{"formula": "Au self-diffusion along the Σ5 (001) twist grain boundary in fcc Au", "xc": "RPBE", "remark": "the same calculation in r2SCAN missed its lab check", "VFE of Au [eV]": 0.28}